CsWH2Cl8 (P-1) was studied in r2SCAN+U+rVV10 shifted to the HSE06 gap, where its long-wavelength refractive index equals 1.97, its optical dielectric constant equals 3.89, its optical constant n at 589 nm equals 2.18, its Δn (long-wavelength limit) equals 0.117, its birefringence at a wavelength of 589 nm equals 0.150 and its direct optical absorption onset E_onset at 1 μm⁻¹ equals 2.38 eV.
Na6FeS4 (P6_3mc) was studied in r2SCAN shifted to the HSE06 gap, where its long-wavelength refractive index equals 1.87, its optical dielectric constant equals 3.50, its optical constant n at 589 nm equals 1.94, its Δn (long-wavelength limit) equals 0.026, its birefringence at a wavelength of 589 nm equals 0.052 and its direct optical absorption onset E_onset at 1 μm⁻¹ equals 2.45 eV.
TlTiWO5F (Ima2) was studied in r2SCAN shifted to the HSE06 gap, where its long-wavelength refractive index equals 2.16, its optical dielectric constant equals 4.66, its optical constant n at 589 nm equals 2.25, its Δn (long-wavelength limit) equals 0.200, its birefringence at a wavelength of 589 nm equals 0.232 and its reciprocal dispersive power equals 18.
Ba4As2ICl (P2/m) was studied in r2SCAN+rVV10 shifted to the HSE06 gap, where its long-wavelength refractive index equals 2.38, its optical dielectric constant equals 5.66, its optical constant n at 589 nm equals 2.73, its Δn (long-wavelength limit) equals 0.021, its birefringence at a wavelength of 589 nm equals 0.019 and its direct optical absorption onset E_onset at 1 μm⁻¹ equals 1.76 eV.
Within r2SCAN+rVV10 shifted to the HSE06 gap, TlAg2SnBr8 (P-1) is found to have a long-wavelength refractive index of 3.25, an optical dielectric constant of 10.6, an optical constant n at 589 nm of 1.99, a Δn (long-wavelength limit) of 2.156, a birefringence at a wavelength of 589 nm of 1.341 and a direct optical absorption onset E_onset at 1 μm⁻¹ of 0.64 eV.
CaZnSnO4 (Imma) was studied in r2SCAN shifted to the HSE06 gap, where its long-wavelength refractive index equals 1.86, its optical dielectric constant equals 3.44, its optical constant n at 589 nm equals 1.89, its Δn (long-wavelength limit) equals 0.031, its birefringence at a wavelength of 589 nm equals 0.033 and its reciprocal dispersive power equals 38.
Tl3Re2NBr10 (I4/mmm) was studied in r2SCAN+rVV10 shifted to the HSE06 gap, where its long-wavelength refractive index equals 2.36, its optical dielectric constant equals 5.59, its optical constant n at 589 nm equals 2.62, its Δn (long-wavelength limit) equals 0.087, its birefringence at a wavelength of 589 nm equals 0.037 and its direct optical absorption onset E_onset at 1 μm⁻¹ equals 1.97 eV.
Within r2SCAN shifted to the HSE06 gap, CsSmW2O8 (P-3m1) is found to have a long-wavelength refractive index of 1.70, an optical dielectric constant of 2.89, an optical constant n at 589 nm of 1.73, a Δn (long-wavelength limit) of 0.038, a birefringence at a wavelength of 589 nm of 0.040 and a reciprocal dispersive power of 39.
Within r2SCAN+rVV10 shifted to the HSE06 gap, C14H13N3O4S (P-1) is found to have a long-wavelength refractive index of 1.87, an optical dielectric constant of 3.48, an optical constant n at 589 nm of 1.97, a Δn (long-wavelength limit) of 0.252, a birefringence at a wavelength of 589 nm of 0.374 and a reciprocal dispersive power of 8.4.
Li2HgMnCl6 (R3) was studied in r2SCAN+U shifted to the HSE06 gap, where its long-wavelength refractive index equals 1.89, its optical dielectric constant equals 3.56, its optical constant n at 589 nm equals 1.94, its Δn (long-wavelength limit) equals 0.017, its birefringence at a wavelength of 589 nm equals 0.016 and its reciprocal dispersive power equals 21.
Within r2SCAN+rVV10 shifted to the HSE06 gap, K2Mg2BiSb (P4mm) is found to have a long-wavelength refractive index of 2.82, an optical dielectric constant of 7.97, an optical constant n at 589 nm of 3.41, a Δn (long-wavelength limit) of 0.099, a birefringence at a wavelength of 589 nm of 0.042 and a direct optical absorption onset E_onset at 1 μm⁻¹ of 1.59 eV.
Within r2SCAN shifted to the HSE06 gap, NaAg2GaF8 (C2/m) is found to have a long-wavelength refractive index of 1.64, an optical dielectric constant of 2.69, an optical constant n at 589 nm of 1.72, a Δn (long-wavelength limit) of 0.223, a birefringence at a wavelength of 589 nm of 0.282 and a reciprocal dispersive power of 6.6.